Crystal & Symmetry & Method & Formation energy [eV per atom] \\
\hline
trigonal Zn$_2$Ga & P$\bar{3}$m1 & r2SCAN & 0.07 \\
cubic EuAl$_3$ & Pm$\bar{3}$m & r2SCAN & -0.25 \\